Compound & Space group & Case & Theory & Remark & Result \\
\hline
Ba3Ti2NbO9 & P-3m1 & - & DFT-PBEsol & doubtful: it includes the strain energy of another functional's geometry & formation energy -3.15 eV per atom \\
BiSbTe3 & C2/m & two-dimensional structure, 2 layers thick & DFT-HSE06 & - & calculated band gap 0.74 eV \\
LiBa3Ru2O9 & P63/mmc & Pt substituting for Ru, 1 in 4 & revPBE & not the ground state; doubtful & density of states within about 0.4 eV of the Fermi level 0.421 states/eV per atom; spin polarisation near the Fermi level 49.44 % \\
HfSSe & C2/m & two-dimensional structure, number of layers: 1 & PET-OMat-S+D3(BJ) (machine-learned potential) & - & cleavage energy 0.39 J/m² \\
GaVC2 & P63mc & (11-20) surface, 4.9 Å film & DFT-PBEsol & - & surface energy 2.09 J/m² \\
HfSiC2 & R3m & - & HSE06@PBE & - & calculated band gap 2.06 eV \\
In2GaSbAs2 & P3m1 & - & DFT-HSE06 & - & calculated gap between filled and empty levels 0.000 eV \\
ScCl3 & R-3 & sheet, 1 layer & DFT (LDA) & - & electron affinity 4.52 eV \\